DFT (PBEsol) predicts that the band of the symmetric Hf-O stretch of O bonded to two Hf (mixed with the symmetric Hf-O stretch of OH bonded to two Hf; one mode per cell) at the reacting site after the step Hf-O-H* + HfCl4 → Hf-O-HfCl3* + HCl (earlier: HfCl4 binds at O-H and loses Cl as HCl, then H2O replaces the grafted group's Cl with OH, releasing HCl (three times)) on α-cristobalite SiO2(101) with 4.9 single silanols per nm² (1.6 nm² cell) (remark: not checked against measurements; the product may have lower forms; less sure, as it couples to atoms that were held; rough, from few k-points) has an IR intensity per cell summed over both in-plane directions of 48 km/mol.